Simulation summary

We ran DD-r2SCAN on the (O<sub>N</sub> + H<sub>i</sub>) complex in β-Si<sub>3</sub>N<sub>4</sub> (space group P6<sub>3</sub>/m, No. 176) (N site in a shell of 3 Si, mean radius 1.74 Å, charge states -2 and -3 with net moments of 0 μB and 1 μB respectively, the -2 state being metastable) (remark: it has rearranged away from the named sites; one charge is never the lowest (negative U); the pair isn't bound at some charges; such barriers missed their lab check, and real ones can be far lower) and found that its classical electron capture barrier at charge -2 from the configuration coordinate diagram is 0.06 eV and its Marcus barrier for electron capture in charge state -2 is 0.05 eV.
When an O atom (of a hydroxyl; neighbours Zn at 1.98 Å (which has 4 O), Zn at 2.12 Å (5 O), In at 2.21 Å (6 O); H at 1.026 Å; 1.03 Å from the defect) at interstitial H (charge +1; as a hydroxyl; nearest metals Zn at 2.5 Å, Zn at 2.5 Å, In at 2.7 Å, In at 2.7 Å and In at 2.8 Å) in amorphous In-Zn oxide (In:Zn = 5:1) is calculated with r2SCAN with a full core hole (remark: such values missed their lab check; a learned potential made the glass), the ΔE<sub>onset</sub> (O K-edge XAS, relative to the same atom without the defect) is 2.16 eV and the O K-edge absorption centroid shift relative to the same atom without the defect is 1.38 eV.
When an O atom (bonded to 1 In and 3 Zn; 3.63 Å from the defect) at interstitial H (charge +1; as a hydroxyl; nearest metals Zn at 2.5 Å, In at 2.6 Å, In at 2.7 Å, Zn at 2.9 Å and In at 3.1 Å) in a-In–Ga–Zn–O with cation ratio In:Ga:Zn = 2:1:2 is calculated with DFT (r2SCAN) (remark: not checked against measurements; a learned potential made the glass; without the cell's charged background, about 0.2 eV higher per unit of positive charge; with the core hole its sign may differ), the initial-state chemical shift of the O 1s binding energy from its mean in the defect-free film is -0.15 eV and the change in the atom's initial-state O 1s binding energy on introducing the defect is 0.04 eV.
When non-polar orthorhombic (Pbcn) HfO2 with Y on 6.25% of the cation sites and Mo on 3.12% of the cation sites (stress-free, one quasi-random Hf29Y2MoO64 cell) is calculated with r2SCAN+rVV10, the volume per cation is 36.68 Å³.
We ran DFT (r2SCAN) on interstitial C diffusion in Pd<sub>2</sub>Si (space group P-62m, No. 189) (C surrounded by 2 Si and 3 Pd at the rate-determining saddle point for three-dimensional diffusion) and found that its C Bader charge is -1.53 e and its QTAIM atomic basin volume of C is 10.1 Å³.
We ran r2SCAN+rVV10 on the band of the Hf-F stretch of F bonded to Hf and Mo (the higher in wavenumber of 2 such; 2 modes per cell) at the reacting site before the step O-MoF5* + H2O → O-MoF4(OH)* + HF (earlier: MoF6 binds at O-H and loses F as HF) on hydroxylated monoclinic HfO<sub>2</sub>(-111) with terminal and bridging OH densities of 2.3 and 2.3 nm⁻² respectively (1.3 nm² per periodic cell) (remark: other bonds also changed, which the equation doesn't show) and found that its mean bond distance of the stretching bonds is 2.074 angstrom and its interatomic force constant along the bond axis, from the Cartesian Hessian is 8.1 eV/Å².
When an O atom (neighbours Zn at 1.97 Å (which has 4 O), In at 2.05 Å (6 O), In at 2.15 Å (5 O), Zn at 2.30 Å (5 O)) in amorphous indium zinc oxide with an atomic In:Zn ratio of 2:1 (pristine, quenched model 1, 1 eV broadening, energies calibrated against the measured ZnO peak) is calculated with r2SCAN with a full core hole (remark: such values missed their lab check; a learned potential made the glass), the photon energy at which the O K-edge absorption cross section first reaches 0.25 Mb is 531.62 eV, the normalized first moment of the O K-edge XAS spectrum over 528–548 eV is 538.21 eV, the O K-edge XANES peak energy (peak 1 of 3) is 533.6 eV, the energy position of oxygen K-edge XANES peak 2 of 3 is 537.2 eV and the O K-edge photoabsorption peak location (no. 3 of 3) is 539.4 eV.
We ran HSE06 on r2SCAN geometries on a Ga atom (neighbours O at 1.82, 1.88 and 1.89 Å; H at 1.54 Å; nearest metal Ga at 2.89 Å; 1.54 Å from the defect) at interstitial H (charge -1; as H on metal; nearest metals Ga at 1.5 Å, Ga at 2.5 Å, Ga at 2.8 Å, Ga at 3.0 Å and Ga at 3.2 Å) in amorphous Ga<sub>2</sub>O<sub>3</sub> (remark: such values missed their lab check; a learned potential made the glass; usually not the lowest form at this charge; includes a lasting rearrangement of the glass) and found that its ⁷¹Ga quadrupolar coupling constant C_Q is -27.3 MHz and its electric field gradient asymmetry parameter is 0.34.